Within r²SCAN with a full core hole, an O atom (neighbours Ga at 1.86 Å (which has 5 O), In at 2.07 Å (5 O), In at 2.17 Å (6 O)) in amorphous In-Ga oxide (In:Ga = 3:1) (defect-free, quenched sample 4, 1 eV broadening, energy scale calibrated to ZnO's measured peak) (remark: such values missed their lab check; a learned potential made the glass) is found to have an oxygen K-edge photoabsorption onset (defined by σ reaching 0.25 Mb) of 531.65 eV, an O K-edge XAS centroid (528–548 eV) of 538.75 eV, a location of the 1st of 4 maxima in the O K-edge absorption cross-section of 534.0 eV, an E_peak (O K-edge XAS, 2nd of 4 peaks) of 535.3 eV, an O K-edge XAS peak energy E_peak (3rd of 4) of 538.2 eV and an E_peak (O K-edge XAS, peak 4 of 4) of 541.6 eV.

Within LAK with a full core hole on r²SCAN geometries, an O atom (neighbours Ga at 1.82 Å (which has 4 O), In at 2.10 Å (4 O), In at 2.23 Å (5 O); 3.16 Å from the defect) at an O vacancy (charge +2; the missing O was bonded to 1 In and 2 Zn; nearest metals In at 2.3 Å, Zn at 2.5 Å, Zn at 2.8 Å, Ga at 3.2 Å and Ga at 3.4 Å) in InGaZnO₄ in a low-density amorphous state at 4.75 g/cm³ (1 eV broadening applied, energy calibrant: measured ZnO peak) (remark: such values missed their lab check; a learned potential made the glass) is found to have an oxygen K-edge photoabsorption onset (defined by σ reaching 0.25 Mb) of 530.32 eV, an O K-edge XAS centroid (528–548 eV) of 538.12 eV, a location of the 1st of 6 maxima in the O K-edge absorption cross-section of 530.6 eV, an E_peak (O K-edge XAS, 2nd of 6 peaks) of 532.3 eV, an O K-edge XAS peak energy E_peak (3rd of 6) of 533.8 eV and an E_peak (O K-edge XAS, peak 4 of 6) of 538.2 eV.

Within r²SCAN with half a core hole, the mean spectrum of 8 random O atoms in amorphous multicomponent oxide with In, Ga and Zn cations in a mole ratio of 2:2:1 (defect-free, melt-quenched sample 3, broadened by 1 eV, energy scale aligned to the experimental peak of ZnO) (remark: such values missed their lab check; a learned potential made the glass) is found to have an oxygen K-edge photoabsorption onset (defined by σ reaching 0.25 Mb) of 531.58 eV, an O K-edge XAS centroid (528–548 eV) of 538.64 eV, a location of the 1st of 2 maxima in the O K-edge absorption cross-section of 533.6 eV and an E_peak (O K-edge XAS, 2nd of 2 peaks) of 538.2 eV.

Within r²SCAN with a full core hole, an O atom (neighbours Ga at 1.86 Å (which has 4 O), Zn at 1.93 Å (4 O), In at 2.28 Å (5 O), In at 2.63 Å (4 O); 2.73 Å from the defect) at an O vacancy (charge 0; the missing O was bonded to 2 In and 2 Zn; nearest metals In at 1.8 Å, In at 2.2 Å, Zn at 2.4 Å, Zn at 3.0 Å and Zn at 3.4 Å) in amorphous In-Ga-Zn oxide (In:Ga:Zn = 1:1:4) (1 eV broadening, energy scale calibrated to ZnO's measured peak) (remark: such values missed their lab check; a learned potential made the glass; it may ionize in a larger cell) is found to have an oxygen K-edge photoabsorption onset (defined by σ reaching 0.25 Mb) of 531.61 eV, an O K-edge XAS centroid (528–548 eV) of 537.85 eV, a location of the 1st of 2 maxima in the O K-edge absorption cross-section of 534.7 eV and an E_peak (O K-edge XAS, 2nd of 2 peaks) of 544.0 eV.

Within LAK with a full core hole on r²SCAN geometries, an O atom (neighbours Zn at 1.95 Å (which has 4 O), In at 2.09 Å (6 O), In at 2.16 Å (6 O), In at 2.26 Å (6 O)) in amorphous multicomponent oxide with In, Ga and Zn cations in a mole ratio of 2:1:2 (defect-free, melt-quenched sample 2, broadened by 1 eV, energy scale aligned to the experimental peak of ZnO) (remark: such values missed their lab check; a learned potential made the glass) is found to have an oxygen K-edge photoabsorption onset (defined by σ reaching 0.25 Mb) of 531.95 eV, an O K-edge XAS centroid (528–548 eV) of 538.44 eV, a location of the 1st of 2 maxima in the O K-edge absorption cross-section of 533.5 eV and an E_peak (O K-edge XAS, 2nd of 2 peaks) of 539.9 eV.

Within r²SCAN with a full core hole, an O atom (neighbours In at 2.10 Å (which has 6 O), In at 2.11 Å (5 O), Zn at 2.14 Å (4 O), In at 2.18 Å (4 O); 2.7 Å from the defect) at an O vacancy (charge 0; the missing O was bonded to 3 In and 1 Zn; nearest metals Zn at 1.9 Å, In at 2.0 Å, In at 2.1 Å, In at 2.3 Å and In at 3.7 Å) in amorphous In-Ga-Zn oxide (In:Ga:Zn = 4:1:1) (1 eV broadening, energy scale calibrated to ZnO's measured peak) (remark: such values missed their lab check; a learned potential made the glass; it may ionize in a larger cell) is found to have an oxygen K-edge photoabsorption onset (defined by σ reaching 0.25 Mb) of 530.68 eV, an O K-edge XAS centroid (528–548 eV) of 538.25 eV, a location of the 1st of 4 maxima in the O K-edge absorption cross-section of 533.0 eV, an E_peak (O K-edge XAS, 2nd of 4 peaks) of 537.9 eV, an O K-edge XAS peak energy E_peak (3rd of 4) of 540.2 eV and an E_peak (O K-edge XAS, peak 4 of 4) of 543.4 eV.

Within r²SCAN with a full core hole, an O atom (neighbours Ga at 1.81 Å (which has 3 O), Ga at 1.89 Å (4 O), Ga at 1.97 Å (6 O); 2.83 Å from the defect) at an O vacancy (charge 0; the missing O was bonded to 3 Ga; nearest metals Ga at 1.3 Å, Ga at 1.8 Å, Ga at 1.9 Å, Ga at 3.2 Å and Ga at 3.4 Å) in amorphous Ga₂O₃ (1 eV broadening applied, energy calibrant: measured ZnO peak) (remark: such values missed their lab check; a learned potential made the glass; includes a lasting rearrangement of the glass) is found to have an oxygen K-edge photoabsorption onset (defined by σ reaching 0.25 Mb) of 532.93 eV, an O K-edge XAS centroid (528–548 eV) of 539.14 eV, a location of the 1st of 3 maxima in the O K-edge absorption cross-section of 534.7 eV, an E_peak (O K-edge XAS, 2nd of 3 peaks) of 537.0 eV and an O K-edge XAS peak energy E_peak (3rd of 3) of 542.8 eV.

Within r²SCAN with half a core hole, an O atom (neighbours Zn at 2.04 Å (which has 4 O), In at 2.16 Å (5 O), In at 2.25 Å (5 O), In at 2.27 Å (6 O); 2.88 Å from the defect) at an O vacancy (charge 0; the missing O was bonded to 2 In and 2 Ga; nearest metals Ga at 1.5 Å, Ga at 1.9 Å, In at 2.4 Å, In at 2.5 Å and Zn at 3.5 Å) in amorphous multicomponent oxide with In, Ga and Zn cations in a mole ratio of 4:2:3 (1 eV broadening applied, energy calibrant: measured ZnO peak) (remark: such values missed their lab check; a learned potential made the glass; it may ionize in a larger cell) is found to have an oxygen K-edge photoabsorption onset (defined by σ reaching 0.25 Mb) of 531.27 eV, an O K-edge XAS centroid (528–548 eV) of 538.02 eV, a location of the 1st of 2 maxima in the O K-edge absorption cross-section of 533.1 eV and an E_peak (O K-edge XAS, 2nd of 2 peaks) of 536.2 eV.

Within LAK with a full core hole on r²SCAN geometries, an O atom (neighbours Zn at 2.05 Å (which has 4 O), In at 2.13 Å (5 O), In at 2.13 Å (5 O), In at 2.14 Å (6 O); 2.67 Å from the defect) at an O vacancy (charge 0; the missing O was bonded to 3 In and 1 Zn; nearest metals Zn at 1.9 Å, In at 2.1 Å, In at 2.2 Å, In at 2.7 Å and Zn at 3.3 Å) in amorphous In-Zn-O with In:Zn = 1:1 (1 eV broadening applied, energy calibrant: measured ZnO peak) (remark: such values missed their lab check; a learned potential made the glass; the structure isn't a minimum in HSE06; it may ionize in a larger cell) is found to have an oxygen K-edge photoabsorption onset (defined by σ reaching 0.25 Mb) of 530.97 eV, an O K-edge XAS centroid (528–548 eV) of 538.27 eV, a location of the 1st of 2 maxima in the O K-edge absorption cross-section of 536.3 eV and an E_peak (O K-edge XAS, 2nd of 2 peaks) of 544.5 eV.

An O atom (neighbours In at 2.16 Å (which has 5 O), In at 2.18 Å (5 O), In at 2.29 Å (6 O), In at 2.32 Å (7 O)) in amorphous multicomponent oxide with In, Ga and Zn cations in a mole ratio of 10:1:1 (defect-free, melt-quenched sample 2, broadened by 1 eV, energy scale aligned to the experimental peak of ZnO) was studied in r²SCAN with a full core hole (remark: such values missed their lab check; a learned potential made the glass), where its oxygen K-edge photoabsorption onset (defined by σ reaching 0.25 Mb) equals 531.66 eV, its O K-edge XAS centroid (528–548 eV) equals 537.80 eV, its location of the 1st of 2 maxima in the O K-edge absorption cross-section equals 533.5 eV and its E_peak (O K-edge XAS, 2nd of 2 peaks) equals 537.7 eV.

An O atom (neighbours Zn at 1.97 Å (which has 4 O), In at 2.06 Å (5 O), In at 2.12 Å (5 O)) in amorphous multicomponent oxide with In, Ga and Zn cations in a mole ratio of 2:1:1 (defect-free, melt-quenched sample 1, broadened by 1 eV, energy scale aligned to the experimental peak of ZnO) was studied in r²SCAN with a full core hole (remark: such values missed their lab check; a learned potential made the glass), where its oxygen K-edge photoabsorption onset (defined by σ reaching 0.25 Mb) equals 531.24 eV, its O K-edge XAS centroid (528–548 eV) equals 538.05 eV, its location of the 1st of 4 maxima in the O K-edge absorption cross-section equals 532.9 eV, its E_peak (O K-edge XAS, 2nd of 4 peaks) equals 537.0 eV, its O K-edge XAS peak energy E_peak (3rd of 4) equals 539.7 eV and its E_peak (O K-edge XAS, peak 4 of 4) equals 543.7 eV.

Within r²SCAN with half a core hole, the O atom (of those within 4 Å) whose 1s level changes most at an O vacancy (charge +2) in amorphous multicomponent oxide with In, Ga and Zn cations in a mole ratio of 1:2:1 (remark: such values missed their lab check; a learned potential made the glass; some sites include a lasting rearrangement of the glass) is found to have a mean O K-edge absorption onset over 16 sites (cross-section threshold 0.25 Mb, 1 eV broadening, calibrated to the measured ZnO peak) of 532.10 eV, a lowest O K-edge XAS onset energy among 16 sites (at a cross section of 0.25 Mb, broadened by 1 eV, aligned to the experimental ZnO peak) of 530.82 eV, an oxygen K-edge X-ray absorption threshold, highest of 16 sites, taken where the cross section reaches 0.25 Mb with 1 eV broadening and calibration against the measured peak of ZnO of 533.00 eV, a 1σ scatter of the O K-edge XAS onset over 16 sites of 0.58 eV, an O K-edge XAS centroid (528–548 eV, 1 eV broadening, calibrated to the measured ZnO peak, averaged over 16 sites) of 538.88 eV and a normalized first moment of the O K-edge XAS over 528–548 eV (1 eV broadening, energy axis aligned to the experimental ZnO peak, lowest of 16 sites) of 538.29 eV.

An O atom (neighbours In at 2.06 Å (which has 4 O), In at 2.07 Å (5 O), In at 2.17 Å (5 O); 2.08 Å from the defect) at an O vacancy (charge +2; the missing O was bonded to 2 In and 1 Ga; nearest metals In at 2.3 Å, In at 2.4 Å, Ga at 2.6 Å, Zn at 3.4 Å and Ga at 3.5 Å) in amorphous multicomponent oxide with In, Ga and Zn cations in a mole ratio of 3:1:2 (1 eV broadening applied, energy calibrant: measured ZnO peak) was studied in LAK with a full core hole on r²SCAN geometries (remark: such values missed their lab check; a learned potential made the glass), where its oxygen K-edge photoabsorption onset (defined by σ reaching 0.25 Mb) equals 530.40 eV, its O K-edge XAS centroid (528–548 eV) equals 538.28 eV, its location of the 1st of 2 maxima in the O K-edge absorption cross-section equals 533.3 eV and its E_peak (O K-edge XAS, 2nd of 2 peaks) equals 536.1 eV.

An O atom (neighbours Ga at 1.86 Å (which has 4 O), Zn at 1.97 Å (4 O), In at 2.04 Å (5 O); 3.13 Å from the defect) at an O vacancy (charge 0; the missing O was bonded to 1 In and 2 Ga; nearest metals Ga at 1.5 Å, Ga at 1.6 Å, In at 2.3 Å, Zn at 3.1 Å and Ga at 3.4 Å) in amorphous multicomponent oxide with In, Ga and Zn cations in a mole ratio of 1:1:2 (1 eV broadening applied, energy calibrant: measured ZnO peak) was studied in r²SCAN with a full core hole (remark: such values missed their lab check; a learned potential made the glass), where its oxygen K-edge photoabsorption onset (defined by σ reaching 0.25 Mb) equals 531.52 eV, its O K-edge XAS centroid (528–548 eV) equals 538.45 eV, its location of the 1st of 2 maxima in the O K-edge absorption cross-section equals 535.6 eV and its E_peak (O K-edge XAS, 2nd of 2 peaks) equals 542.5 eV.

An O atom (neighbours Zn at 1.88 Å (which has 4 O), Zn at 1.91 Å (4 O), In at 2.07 Å (5 O); 3.73 Å from the defect) at an O vacancy (charge 0; the missing O was bonded to 3 In; nearest metals In at 2.0 Å, Zn at 2.2 Å, In at 2.4 Å, In at 2.5 Å and In at 2.9 Å) in amorphous In-Ga-Zn oxide (In:Ga:Zn = 5:1:3) (1 eV broadening, energy scale calibrated to ZnO's measured peak) was studied in r²SCAN with half a core hole (remark: such values missed their lab check; a learned potential made the glass; the structure isn't a minimum in HSE06; it may ionize in a larger cell), where its oxygen K-edge photoabsorption onset (defined by σ reaching 0.25 Mb) equals 531.24 eV, its O K-edge XAS centroid (528–548 eV) equals 538.75 eV, its location of the 1st of 2 maxima in the O K-edge absorption cross-section equals 536.5 eV and its E_peak (O K-edge XAS, 2nd of 2 peaks) equals 539.7 eV.

Within r²SCAN with half a core hole, an O atom (neighbours In at 2.10 Å (which has 5 O), In at 2.25 Å (6 O), In at 2.25 Å (6 O), In at 2.30 Å (6 O)) in amorphous In₂O₃ (defect-free, melt-quenched sample 1, broadened by 1 eV, energy scale aligned to the experimental peak of ZnO) (remark: such values missed their lab check; a learned potential made the glass) is found to have an oxygen K-edge photoabsorption onset (defined by σ reaching 0.25 Mb) of 531.45 eV, an O K-edge XAS centroid (528–548 eV) of 537.97 eV, a location of the 1st of 2 maxima in the O K-edge absorption cross-section of 533.4 eV and an E_peak (O K-edge XAS, 2nd of 2 peaks) of 536.7 eV.

Within r²SCAN with half a core hole, an O atom (neighbours Zn at 1.96 Å (which has 4 O), Zn at 1.99 Å (4 O), Zn at 2.06 Å (5 O), In at 2.12 Å (5 O)) in amorphous In-Zn-O with In:Zn = 1:3 (defect-free, melt-quenched sample 2, broadened by 1 eV, energy scale aligned to the experimental peak of ZnO) (remark: such values missed their lab check; a learned potential made the glass) is found to have an oxygen K-edge photoabsorption onset (defined by σ reaching 0.25 Mb) of 531.41 eV, an O K-edge XAS centroid (528–548 eV) of 538.76 eV, a location of the 1st of 2 maxima in the O K-edge absorption cross-section of 535.7 eV and an E_peak (O K-edge XAS, 2nd of 2 peaks) of 540.1 eV.